{"formula": "a shorted capacitor of wurtzite Al0.67Sc0.33N (0001) between Pt(111) electrodes", "case": "8 cation planes thick, ordered alloy with zigzag chains of the rarer cation, fcc Pt strained to fit the film, abrupt single-domain model, polarized from bottom to top, with one N vacancy in the layer of cation plane 4 from the bottom, one per 55 Å², neutral cell, planes counted from the interface that the polarization points away from", "xc": "r²SCAN+rVV10", "remark": "not checked against measurements", "average Bader charge of the cations in cation plane 7 [e]": 2.23, "average Bader charge of the cations in cation plane 8 [e]": 2.18}
{"formula": "ferroelectric o-phase (Pca21) Hf0.5Zr0.5O2 (001) layer between two grounded Ti-terminated TiN (111) contacts", "case": "8 cation planes thick, ordered alloy, rock-salt TiN strained to fit the film, single domain, polarization counted from cubic fluorite, with Ga in place of all the outermost cations and 1/2 O removed for each outermost cation at its top interface, polarized away from the top interface, planes counted from the interface that the polarization points away from", "xc": "r²SCAN+rVV10", "remark": "not checked against measurements; an interface reacted; the film became distorted at an interface", "average Bader charge of the cations in cation plane 7 [e]": 2.55, "average Bader charge of the cations in cation plane 8 [e]": 2.00}